Within harmonic transition-state theory on rev-vdW-DF2, the surface reaction SiH4* → SiH3* + H* over Ru(10-15) in the presence of 1.8 adsorbed acac groups per nm² (1.69 nm² cell, acac: acetylacetonate) (remark: this method missed its lab check on clean surfaces' barriers) is found to have a log10 of the backward rate constant in s⁻¹ (300 °C, per site at unit coverages) of 10.9 and a log10 of the reaction probability per collision from the gas (300 °C, if the layer doesn't block it) of 0.0.
Within DD-PBE0 on HSE06 geometries, N on O's site next to Zn on Ga's site in β-Ga2O3 (space group C2/m) (charge +2, spin 1, on the Ga site with 4 O at a mean 1.84 Å and the O site with 3 Ga at a mean 1.91 Å, about C1 symmetry, nucleus: Ga with 5 O at 1.89 to 2.05 Å, 3.05 Å from the atom with the most spin) (remark: the ground state is unsure) is found to have a quadrupole coupling eQVzz/h of ⁶⁹Ga of 28.3 MHz and a net spin on the atom (in its Voronoi cell) of 0.008 electrons.
the aqueous cleavage of the Ga-O bond of [Ga(OH)3-OSi(OH)3]⁻ (a cluster model of a silicate of Ga) by H3PO4 (3 further explicit waters, etchant at 1 mol/L, a path on which the metal first binds the new group) was studied in ωB97M-V/C-PCM//B3LYP-D4 (remark: this method missed its lab check; the change with temperature is unreliable; the metal has fewer neighbors than in many solids, so may react far more easily than its film; the metal may hold too few waters; ωB97M-V's barriers on metals are below measured ones; forms with a further bridge, which can be much lower, were left out), where its log10 of the Eyring rate per bond in s⁻¹ (80 °C, 1 mol/L of etchant) equals 4.9 and its log10 of the Eyring rate per bond in s⁻¹ (160 °C, 1 mol/L of etchant) equals 6.3.
Within r2SCAN-D4/SMD//B3LYP-D4 with 12 explicit outer waters, the aqueous equilibrium [Co(C6H5N3)(H2O)5]²⁺ + C6H5N3 ⇌ [Co(C6H5N3)2(H2O)4]²⁺ + H2O (ligand, in any protonation state: benzotriazole) (remark: the same calculation in ωB97M-V/SMD missed its lab check; the method's mean absolute error on like measurements is 2.9 log units) is found to have a log10 of the binding constant at 25 °C of 3.2.
The ligand transfer F* + Ga(NMe2)3 → NMe2* + GaF(NMe2)2, which hands NMe2 to a top In atom (originally bonded to 3 O and 3 F) on fluorinated bixbyite In2O3(111), with 3.4 F per nm² (1.78 nm² cell) was studied in r2SCAN+rVV10 (remark: this method missed its lab check on barriers; a higher saddle may lie on the way; its electronic state is in doubt; the product has a lower form; the reagent may bind far more strongly at the surface's O), where its overall barrier (largest rise from any state to a later one, desorption included) equals 4.25 eV.
tetragonal (P4mm) KNbO3(001) sandwiched between short-circuited V(001) electrodes (17 cation planes thick, ending in KO, bcc V strained to fit the film, started as one domain, polarity named as it started) was studied in r2SCAN+rVV10 (remark: not checked against measurements; the electrode is strained by up to 5.8%; the film split into two opposed domains, so its polarization and field are only means; sensitive to the k-mesh; carriers spilled into the film in r2SCAN+rVV10, so barriers and fields reflect a pinned band edge, not the interface; rough, as the potential in the film isn't linear), where its out-of-plane electric field in the film (negative if it opposes the polarization) equals 0.0 MV/cm.
An ordered monolayer of the alkene C8H8 (C-H* + R-CH=CH2 → C-CH2CH2R*, R = phenyl) on diamond(111), with one H on each top C atom (4.56 molecules per nm², 2 per cell) was studied in r2SCAN+rVV10 on rev-vdW-DF2 geometries (remark: this kind of calculation missed its lab check; such changes were mostly too negative), where its change in work function on coating (the step in the vacuum level, with no band bending) equals -0.19 eV.
Within ωB97M-V//ωB97X-D3(BJ), gaseous Pt(OH)(hfac)⁺ (cation of: (hexafluoroacetylacetonato)(hydroxo)platinum) is found to have a ground-state spin multiplicity of 2.